With PET-OMat-S (machine-learned potential), we obtain for the point defect Ir(Pu)⁰ in cubic Laves phase PuIr₂ (24-atom simulation cell, Pu-rich chemical potentials) an E_form of 4.91 eV.

With r²SCAN, we obtain for the point defect Cᵢ⁰ in tetragonal Ta₃S₂ (I4/mmm) (25-atom cell, chemical potentials of the pure elements) (remark: doubtful: it includes the strain energy of another functional's geometry) an E_form of 1.99 eV.

With rev-vdW-DF2, we obtain for a neutral Sn vacancy (9-fold site) in Pd2Sn (P-62m) (27-atom cell, Sn-rich) (remark: doubtful: it includes the strain energy of another functional's geometry) an E_form of 1.94 eV.

With TM, we obtain for the point defect Ni(Ir)⁰ (8-fold site) in tetragonal Ir₂RhNiAl₄ (P4mm) (32-atom cell, chemical potentials of the pure elements) (remark: doubtful: it includes the strain energy of another functional's geometry) an E_form of 0.80 eV.

With DFT-LDA, we obtain for the point defect Va(Se)⁰ in a sheet of Hf₅S₈Se₂ (30-atom cell, chemical potentials of the pure elements) (remark: doubtful: it includes the strain energy of another functional's geometry) an E_form of 3.45 eV.

With HSE, we obtain for a neutral Ti-on-In antisite in MgTiPdIn (P4mm) (32-atom cell, from the pure elements) (remark: doubtful: it includes the strain energy of another functional's geometry) an E_form of 0.25 eV.

With GGA-PBEsol, we obtain for the point defect Au(Mg)⁰ in monoclinic MgAu₃Cu (C2/c) (30-atom cell, chemical potentials of the pure elements) an E_form of 1.32 eV.

Calculations on the point defect Va(V)⁰ in monoclinic K₂H₂VOF₅ (C2/c) (44-atom cell, chemical potentials of the pure elements) with r2SCAN+D3(BJ) yield an E_form of 6.45 eV.